Calculated properties

* hydrogenated amorphous carbon with 36 atomic percent hydrogen (simulated as C₉₆H₅₄), one CO2 molecule, bottleneck in one glass model, ring made of 17 carbon atoms, centred 1.46 Å from the nearest unperturbed host atom, closest guest–host contact O–H at 1.98 Å, transition-state structure: r2SCAN+rVV10 (remark: the glass is a bond-switching model; for the intact gas, which may also react with the glass) highest harmonic frequency of the guest (host atoms fixed) 2390 cm^-1, 2nd highest harmonic eigenfrequency of the guest with the glass immobilised 1340 cm^-1, 3rd highest harmonic vibrational wavenumber of the guest in the rigid glass 580 cm^-1, 4th highest harmonic normal-mode frequency of the gas species with the glass network fixed 530 cm^-1, 5th highest harmonic normal-mode frequency of the gas species with the glass network fixed 330 cm^-1, 6th highest harmonic normal-mode frequency of the gas species with the glass network fixed 230 cm^-1
* methyl-terminated OSG (SiCOH) with Me/Si ≈ 0.33 (Si₃₀C₁₀O₅₅H₃₀ cell), one triplet O2 molecule, saddle point at a single cell's diffusion bottleneck, whose center is 1.77 Å from the closest atom of the guest-free glass, closest contact d(O–H) = 2.37 Å: r2SCAN+rVV10 (remark: the glass is a bond-switching model; the search can miss sites where the gas takes an electron or reacts) highest harmonic frequency of the guest (host atoms fixed) 1640 cm^-1, 2nd highest harmonic eigenfrequency of the guest with the glass immobilised 200 cm^-1, 3rd highest harmonic vibrational wavenumber of the guest in the rigid glass 160 cm^-1, 4th highest harmonic normal-mode frequency of the gas species with the glass network fixed 140 cm^-1, 5th highest harmonic normal-mode frequency of the gas species with the glass network fixed 80 cm^-1
* non-crystalline HfAl₂O₅, one He atom, at rest in the lowest-energy site of one cell, centered 2.37 Å from the nearest atom of the pristine glass, shortest contact He–O 2.41 Å: r2SCAN+rVV10 (remark: a learned potential made the glass) highest harmonic frequency of the guest (host atoms fixed) 420 cm^-1, 2nd highest harmonic eigenfrequency of the guest with the glass immobilised 330 cm^-1, 3rd highest harmonic vibrational wavenumber of the guest in the rigid glass 230 cm^-1
* low-k organosilicate glass (SiCOH) with a 1:1 CH3:Si ratio (Si₂₂C₂₂O₃₃H₆₆ supercell), one H2O molecule, bottleneck of one cell, centre to nearest atom in the undisturbed glass: 1.65 Å, closest contact: H–H 2.07 Å, transition state: r2SCAN+rVV10 (remark: the glass is a bond-switching model; a lower path may be missing) highest harmonic frequency of the guest (host atoms fixed) 3850 cm^-1, 2nd highest harmonic eigenfrequency of the guest with the glass immobilised 3720 cm^-1, 3rd highest harmonic vibrational wavenumber of the guest in the rigid glass 1630 cm^-1, 4th highest harmonic normal-mode frequency of the gas species with the glass network fixed 380 cm^-1, 5th highest harmonic normal-mode frequency of the gas species with the glass network fixed 300 cm^-1, 6th highest harmonic normal-mode frequency of the gas species with the glass network fixed 250 cm^-1
* carbon-doped oxide (SiCOH) with two CH3 for every three Si (amorphous Si₂₇C₁₈O₄₅H₅₄ model), one CO2 molecule, at rest in the lowest-energy site of one cell, centered 2.54 Å from the nearest atom of the pristine glass, shortest contact O–H 2.63 Å: r2SCAN+rVV10 (remark: the glass is a bond-switching model) highest harmonic frequency of the guest (host atoms fixed) 2410 cm^-1, 2nd highest harmonic eigenfrequency of the guest with the glass immobilised 1350 cm^-1, 3rd highest harmonic vibrational wavenumber of the guest in the rigid glass 640 cm^-1, 4th highest harmonic normal-mode frequency of the gas species with the glass network fixed 630 cm^-1, 5th highest harmonic normal-mode frequency of the gas species with the glass network fixed 100 cm^-1, 6th highest harmonic normal-mode frequency of the gas species with the glass network fixed 90 cm^-1
* low-density SiO₂ glass, one N2 molecule, at rest in the lowest-energy site of one cell, centered 3.19 Å from the nearest atom of the pristine glass, shortest contact N–O 3.18 Å: r2SCAN+rVV10 (remark: the glass is a bond-switching model) highest harmonic frequency of the guest (host atoms fixed) 2490 cm^-1, 2nd highest harmonic eigenfrequency of the guest with the glass immobilised 100 cm^-1, 3rd highest harmonic vibrational wavenumber of the guest in the rigid glass 80 cm^-1, 4th highest harmonic normal-mode frequency of the gas species with the glass network fixed 70 cm^-1, 5th highest harmonic normal-mode frequency of the gas species with the glass network fixed 30 cm^-1
* amorphous Si₃₆N₂₂C₂₈H₅₄ (SiCN:H, [H] = 39 at.%), one CO2 molecule, at rest in the lowest-energy site of one cell, centered 1.87 Å from the nearest atom of the pristine glass, shortest contact O–H 2.57 Å: r2SCAN+rVV10 (remark: the glass is a bond-switching model; for the intact gas, which may also react with the glass) highest harmonic frequency of the guest (host atoms fixed) 2400 cm^-1, 2nd highest harmonic eigenfrequency of the guest with the glass immobilised 1350 cm^-1, 3rd highest harmonic vibrational wavenumber of the guest in the rigid glass 630 cm^-1, 4th highest harmonic normal-mode frequency of the gas species with the glass network fixed 630 cm^-1, 5th highest harmonic normal-mode frequency of the gas species with the glass network fixed 140 cm^-1, 6th highest harmonic normal-mode frequency of the gas species with the glass network fixed 100 cm^-1
* fluorinated silica glass (SiOF) at 7 at.% F (simulated as Si₃₆F₈O₆₈), one Ar atom, at rest in the lowest-energy site of one cell, centered 3.15 Å from the nearest atom of the pristine glass, shortest contact Ar–F 3.17 Å: r2SCAN+rVV10 (remark: the glass is a bond-switching model) highest harmonic frequency of the guest (host atoms fixed) 70 cm^-1, 2nd highest harmonic eigenfrequency of the guest with the glass immobilised 60 cm^-1, 3rd highest harmonic vibrational wavenumber of the guest in the rigid glass 30 cm^-1
* non-crystalline ZrO₂, one He atom, guest at the saddle point in one glass model's migration bottleneck, inside a ring with 4 Zr and 4 O members, centred 1.62 Å from the nearest atom before gas insertion, tightest contact He to O 1.90 Å: r2SCAN+rVV10 (remark: a learned potential made the glass) highest harmonic frequency of the guest (host atoms fixed) 910 cm^-1, 2nd highest harmonic eigenfrequency of the guest with the glass immobilised 360 cm^-1
* non-crystalline Al₂SiO₅, one H2O molecule, diffusion-path bottleneck for a single cell, surrounding ring of 3 Al, 4 Si and 7 O, nearest atom of the undisturbed glass 1.45 Å from the centre, closest gas–glass pair H–O at 1.71 Å, evaluated at the transition state: r2SCAN+rVV10 (remark: a learned potential made the glass; for the intact gas, which may also react with the glass) highest harmonic frequency of the guest (host atoms fixed) 3500 cm^-1, 2nd highest harmonic eigenfrequency of the guest with the glass immobilised 3400 cm^-1, 3rd highest harmonic vibrational wavenumber of the guest in the rigid glass 1640 cm^-1, 4th highest harmonic normal-mode frequency of the gas species with the glass network fixed 860 cm^-1, 5th highest harmonic normal-mode frequency of the gas species with the glass network fixed 810 cm^-1, 6th highest harmonic normal-mode frequency of the gas species with the glass network fixed 580 cm^-1
* amorphous sp²-bonded BN, one Ar atom, at one cell's bottleneck, in a ring of 8 B and 8 N atoms, centred 1.28 Å from the nearest atom of the undisturbed glass, closest contact Ar to B 2.43 Å, at the transition state: r2SCAN+rVV10 (remark: the glass is a bond-switching model; bonds of the glass change) highest harmonic frequency of the guest (host atoms fixed) 290 cm^-1, 2nd highest harmonic eigenfrequency of the guest with the glass immobilised 230 cm^-1
* hydrogenated amorphous silicon carbonitride (SiCN:H) with 21% H (modelled as Si46N32C26H28), one N2 molecule, at one cell's bottleneck, in a ring of 9 Si, 4 C and 5 N atoms, centred 1.38 Å from the nearest atom of the undisturbed glass, closest contact N to H 1.92 Å, at the transition state: r2SCAN+rVV10 (remark: the glass is a bond-switching model; for the intact gas, which may also react with the glass) highest harmonic frequency of the guest (host atoms fixed) 2460 cm^-1, 2nd highest harmonic eigenfrequency of the guest with the glass immobilised 370 cm^-1, 3rd highest harmonic vibrational wavenumber of the guest in the rigid glass 280 cm^-1, 4th highest harmonic normal-mode frequency of the gas species with the glass network fixed 230 cm^-1, 5th highest harmonic normal-mode frequency of the gas species with the glass network fixed 190 cm^-1
* P-doped amorphous SiO2 (PSG) with eight Si atoms for every P atom (simulation cell Si₃₂P₄O₇₄), one Cl2 molecule, diffusion-path bottleneck for a single cell, surrounding ring of 8 Si, 1 P and 9 O, nearest atom of the undisturbed glass 2.17 Å from the centre, closest gas–glass pair Cl–O at 2.72 Å, evaluated at the transition state: r2SCAN+rVV10 (remark: the glass is a bond-switching model) highest harmonic frequency of the guest (host atoms fixed) 550 cm^-1, 2nd highest harmonic eigenfrequency of the guest with the glass immobilised 220 cm^-1, 3rd highest harmonic vibrational wavenumber of the guest in the rigid glass 160 cm^-1, 4th highest harmonic normal-mode frequency of the gas species with the glass network fixed 130 cm^-1, 5th highest harmonic normal-mode frequency of the gas species with the glass network fixed 100 cm^-1
* amorphous SiBCN (hydrogen content 8 at.%, cell composition Si₂₈B₂₄N₅₄C₈H₁₀), one HF molecule, saddle point at a single cell's diffusion bottleneck, whose center is 2.46 Å from the closest atom of the guest-free glass, closest contact d(H–C) = 1.97 Å: r2SCAN+rVV10 (remark: the glass is a bond-switching model; for the intact gas, which may also react with the glass; the gas reacts beyond the saddle) highest harmonic frequency of the guest (host atoms fixed) 3330 cm^-1, 2nd highest harmonic eigenfrequency of the guest with the glass immobilised 720 cm^-1, 3rd highest harmonic vibrational wavenumber of the guest in the rigid glass 650 cm^-1, 4th highest harmonic normal-mode frequency of the gas species with the glass network fixed 210 cm^-1, 5th highest harmonic normal-mode frequency of the gas species with the glass network fixed 120 cm^-1
* hydrogen-free a-SiOC containing 9 at.% carbon (Si₄₂C₁₀O₆₄ cell), one CH4 molecule, at rest in the lowest-energy site of one cell, centered 3.44 Å from the nearest atom of the pristine glass, shortest contact H–O 2.61 Å: r2SCAN+rVV10 (remark: the glass is a bond-switching model) highest harmonic frequency of the guest (host atoms fixed) 3130 cm^-1, 2nd highest harmonic eigenfrequency of the guest with the glass immobilised 3130 cm^-1, 3rd highest harmonic vibrational wavenumber of the guest in the rigid glass 3120 cm^-1, 4th highest harmonic normal-mode frequency of the gas species with the glass network fixed 3010 cm^-1, 5th highest harmonic normal-mode frequency of the gas species with the glass network fixed 1540 cm^-1, 6th highest harmonic normal-mode frequency of the gas species with the glass network fixed 1540 cm^-1
* Si₄₄N₆₂H₂₆ supercell representing amorphous SiN:H with 20 at% H, one Xe atom, at rest in the lowest-energy site of one cell, centered 2.87 Å from the nearest atom of the pristine glass, shortest contact Xe–H 2.88 Å: r2SCAN+rVV10 (remark: the glass is a bond-switching model) highest harmonic frequency of the guest (host atoms fixed) 50 cm^-1, 2nd highest harmonic eigenfrequency of the guest with the glass immobilised 30 cm^-1, 3rd highest harmonic vibrational wavenumber of the guest in the rigid glass 20 cm^-1
* H₁₂Si₁₀₈ model of a-Si:H with 10% H, one Ar atom, at rest in the lowest-energy site of one cell, centered 2.83 Å from the nearest atom of the pristine glass, shortest contact Ar–Si 2.98 Å: r2SCAN+rVV10 (remark: a learned potential made the glass) highest harmonic frequency of the guest (host atoms fixed) 190 cm^-1, 2nd highest harmonic eigenfrequency of the guest with the glass immobilised 130 cm^-1, 3rd highest harmonic vibrational wavenumber of the guest in the rigid glass 70 cm^-1
* glassy SiO_x at x = 1.75 (Si₄₀O₇₀ structural model), one H2 molecule, at rest in the lowest-energy site of one cell, centered 3.08 Å from the nearest atom of the pristine glass, shortest contact H–O 2.72 Å: r2SCAN+rVV10 (remark: the glass is a bond-switching model) highest harmonic frequency of the guest (host atoms fixed) 4350 cm^-1, 2nd highest harmonic eigenfrequency of the guest with the glass immobilised 250 cm^-1, 3rd highest harmonic vibrational wavenumber of the guest in the rigid glass 230 cm^-1, 4th highest harmonic normal-mode frequency of the gas species with the glass network fixed 140 cm^-1
* amorphous AlN, one He atom, at one cell's lowest site, centred 2.1 Å from the nearest atom of the undisturbed glass, closest contact He to Al 2.53 Å, at rest: r2SCAN+rVV10 (remark: a learned potential made the glass; bonds of the glass change) highest harmonic frequency of the guest (host atoms fixed) 390 cm^-1, 2nd highest harmonic eigenfrequency of the guest with the glass immobilised 310 cm^-1, 3rd highest harmonic vibrational wavenumber of the guest in the rigid glass 240 cm^-1
* bridged organosilica glass (SiCOH) with 25% CH₂ and 75% O bridges (simulated as Si₃₂C₁₆O₄₈H₃₂), one H2O molecule, at rest in the lowest-energy site of one cell, centered 2.52 Å from the nearest atom of the pristine glass, shortest contact H–O 2.09 Å: r2SCAN+rVV10 (remark: the glass is a bond-switching model) 7th highest harmonic normal-mode frequency of the gas species with the glass network fixed 130 cm^-1, 8th highest harmonic normal-mode frequency of the gas species with the glass network fixed 80 cm^-1, 9th highest harmonic normal-mode frequency of the gas species with the glass network fixed 70 cm^-1
* BPSG dielectric containing three boron and two phosphorus atoms per 14 silicon atoms (represented by Si₂₈B₆P₄O₇₅), one Kr atom, at one cell's bottleneck, in a ring of 7 Si, 1 B and 8 O atoms, centred 1.66 Å from the nearest atom of the undisturbed glass, closest contact Kr to B 2.58 Å, at the transition state: r2SCAN+rVV10 (remark: the glass is a bond-switching model) highest harmonic frequency of the guest (host atoms fixed) 200 cm^-1, 2nd highest harmonic eigenfrequency of the guest with the glass immobilised 90 cm^-1
* non-crystalline HfSiO₄, one Kr atom, at rest in the lowest-energy site of one cell, centered 3.32 Å from the nearest atom of the pristine glass, shortest contact Kr–O 3.38 Å: r2SCAN+rVV10 (remark: a learned potential made the glass) highest harmonic frequency of the guest (host atoms fixed) 60 cm^-1, 2nd highest harmonic eigenfrequency of the guest with the glass immobilised 50 cm^-1, 3rd highest harmonic vibrational wavenumber of the guest in the rigid glass 30 cm^-1
* amorphous SiOCN (hydrogen content 11 at.%, cell composition Si₄₀O₄₀N₁₈C₁₀H₁₄), one Ar atom, at one cell's bottleneck, in a ring of 9 Si, 2 C, 4 N and 3 O atoms, centred 1.92 Å from the nearest atom of the undisturbed glass, closest contact Ar to H 2.41 Å, at the transition state: r2SCAN+rVV10 (remark: the glass is a bond-switching model) highest harmonic frequency of the guest (host atoms fixed) 240 cm^-1, 2nd highest harmonic eigenfrequency of the guest with the glass immobilised 160 cm^-1
* amorphous SiO₂ with one OH group per six Si atoms (Si₃₆O₇₅H₆ model), one CO2 molecule, at rest in the lowest-energy site of one cell, centered 3.02 Å from the nearest atom of the pristine glass, shortest O–O contact 2.83 Å: r2SCAN+rVV10 (remark: the glass is a bond-switching model) 7th highest harmonic normal-mode frequency of the gas species with the glass network fixed 90 cm^-1, 8th highest harmonic normal-mode frequency of the gas species with the glass network fixed 90 cm^-1, 9th highest harmonic normal-mode frequency of the gas species with the glass network fixed 60 cm^-1
* a-SiC:H with 42 at.% H (modeled as Si₄₀C₄₄H₆₀), one Ar atom, saddle point at a single cell's diffusion bottleneck, whose center is 0.98 Å from the closest atom of the guest-free glass, closest contact d(Ar–H) = 2.23 Å: r2SCAN+rVV10 (remark: the glass is a bond-switching model; the top is approximate, as no saddle converged) highest harmonic frequency of the guest (host atoms fixed) 260 cm^-1, 2nd highest harmonic eigenfrequency of the guest with the glass immobilised 220 cm^-1